Computed values

orthorhombic Sr2BN2H in No. 63 by r2SCANh → magnetic moment 0.00 μB/atom
orthorhombic Tc2TaSi in No. 63 by r2SCAN meta-GGA → atomic volume 14.6 Å³/atom